DFT results

Formula  Symmetry  Case  Method  Remark  Result
a bilayer of H-WSTe (S-W-Te from the bottom) on H-WSTe (Te-W-S from the bottom) sliding from AbA BcB to AbA CaC stacking  -  sites lettered from the bottom, anions in capitals  LDA  not checked against measurements  lattice constant (fixed at the lone layer's) 3.300 Å; change in the electrostatic potential step (vacuum above minus below) 225.9 mV; switchable 2D polarization (half the magnitude of the change in the vertical dipole per area) 1.000 pC/m; sliding barrier 20.85 meV per unit cell; sliding barrier per area 2.211 meV/Å²; peak interlayer shear stress 593 MPa
edge-site Si(OH)F-Si bond of a Si10 cluster model of H-terminated Si(100), oxidized in water by a H2O2 + HCl mixture  -  stepwise oxidation by 1 molar preassociated etchant with 3 added explicit waters  LC-ωPBE-D3(BJ)/SMD//B3LYP-D4  this method missed its lab check; in ωB97M-V/SMD it lies below a neighboring minimum, so is no barrier from that side  Gibbs energy of the first transition state relative to the separated reactants (Si-O forms and 2 H transfers, 25 °C) 48.1 kJ/mol
clean (111) surface of silver  -  band of the rock of CH3 bonded to N (mixed with the antisymmetric N-C stretch of CH3 bonded to N; the 3rd highest in wavenumber of 3 such; one mode per cell) at the reacting site after the step SiMe3(NMe2) → SiMe3* + NMe2*, 1.2 nm² surface cell  PBEsol  such values missed their lab check in r2SCAN+rVV10; the product may have lower forms  harmonic wavenumber 1005 cm-1
interstitial O near the interface of amorphous SiO2 on amorphous InGaZnO4  -  1.8 Å into the amorphous SiO2 from interface 1, bonded to 2 Si at charge +2, bonded to 2 Si at charge -2  TASK  one site in one model; the same calculation in HSE06 missed its lab check  effective correlation energy U (charge -1) 0.07 eV
4H-SiC(0001):OH, one OH group per outermost Si  -  reaction O-H* + InMe3 → O-InMe2* + CH4 (first ligand exchange), cell area 0.98 nm²  rev-vdW-DF2//r2SCAN+rVV10  not checked against measurements; on the hexagonally stacked one of this polytype's two terraces  adsorption energy before reaction (negative if bound) -0.55 eV; reaction energy (from the separated reactants to the separated products) -1.55 eV; reaction energy (from the separated reactants to the adsorbed products, before desorption) -1.72 eV; desorption energy of the gaseous product 0.17 eV
amorphous In-Zn-O with In:Zn = 1:1  -  In atom (with a share of the trapped electrons; neighbours O at 2.10, 2.13 and 2.24 Å; nearest metal In at 3.11 Å; 2.22 Å from the defect) at interstitial H (charge -1; as a hydroxyl; nearest metals In at 2.2 Å, Zn at 2.3 Å, Zn at 2.3 Å, Zn at 2.5 Å and Zn at 2.8 Å)  LAK on r2SCAN geometries  such values missed their lab check, which had only other elements; a learned potential made the glass; it may ionize in a larger cell; metals trap two of the electrons, and in HSE06 such forms are almost never as stable as charge +1  quadrupole coupling C_Q of ¹¹⁵In -276 MHz; field-gradient asymmetry η 0.75
alpha-Al2O3  R-3c  Zr on Al's site next to interstitial H, charge -2, spin 1, about C3 symmetry, nucleus: O with 3 Al at 1.79 to 1.88 Å and 1 Zr at 2.15 Å, 2.15 Å from the atom with the most spin, mean of 3 alike  HSE06  -  principal ¹⁷O hyperfine value (smallest in size) 0.78 MHz; principal ¹⁷O hyperfine value (middle in size) -2.70 MHz; principal ¹⁷O hyperfine value (largest in size) 6.29 MHz; core-polarization part of the isotropic ¹⁷O hyperfine coupling 2.29 MHz
O(2×2)/Ru(0001) surface with hcp-site O at 1/4 ML coverage  -  Cl atom (in Cl3Si; bonded to Si, and to Ru of the surface; one of 4 alike) of the adsorbed product of the step Si2Cl6 → SiCl3* + SiCl3* (SiCl3 = trichlorosilyl), adsorbate coverage of 0.99 per nm²  PBEsol ΔSCF on r2SCAN+rVV10 geometries  its lab check passed, but had no case like this; the product may have lower forms  core-level Cl 2p3/2 binding energy (from the Fermi level, calibrated to one measured line) 199.39 eV
aqueous-phase oxidation of the germanium–silicon bond in GeH(SiH3)2-SiH3 (a model cluster for SiGe) using H2O2 as the oxidant along with NH3  -  stepwise oxidation by 1 molar preassociated etchant with 3 added explicit waters  PBE0-D3(BJ)/SMD//B3LYP-D4  this method missed its lab check; ωB97M-V's barriers for Ge and SiGe are far above those from measured etch rates  Gibbs energy barrier at 25 °C (largest rise from the reactants or any minimum reached first) 71.6 kJ/mol; log10 of the Eyring rate per bond in s⁻¹ (25 °C, 1 mol/L of preassociated etchant) 0.3
transition state of the gas-phase abstraction Ru(CH2CHCH2)2(cod) + OH → Ru(cyclo[CH2CH2CHCHCH2CHCHCH])(CH2CHCH2)2 + H2O  -  doublet path; cod: 1,5-cyclooctadiene  ωB97X-D3(BJ)  -  magnitude of the imaginary frequency 136 cm-1; total Hirshfeld charge on the first reactant's atoms 0.05 e; net spin population on the first reactant's atoms 0.19
bare siloxane-reconstructed α-quartz SiO2(0001)  -  etch step (*O)SiF3 + HF(g) → *OH + SiF4(g) (HF breaking the last Si-O back bond; once the site has reacted with 3 HF), cell area 1.44 nm²  r2SCAN+rVV10  -  length of the new O-H bond in the product 0.97 Å
bare (010)-oriented β-Ga2O3 surface  -  Cl atom (in Cl4Ta; bonded to Ta, and to Ga of the surface; Cl-Ta 2.40 Å, Cl-surface Ga 2.36 Å; one of 2 alike) of reacted TaCl5 (split into Cl4Ta (on Ga and O) and Cl (on Ga)), adsorbate coverage of 0.73 per nm²  HSE06 ΔSCF on r2SCAN+rVV10 geometries  not checked against measurements; the surface is metastable, as it has a lower form; other products may be lower  core-level Cl 2p3/2 binding-energy shift (relative to Cl bonded to Ta in gaseous TaCl5, a mean over 5 such atoms) -0.44 eV